First-principles data

Ca2MgRh3 (space group R-3m, #166)
functional: TPSS
theoretical band gap: 0.00 eV

As3B4InPSb (space group P1, #1)
functional: PET-OMAD-S (machine-learned potential)
volume: 16.1 Å³/atom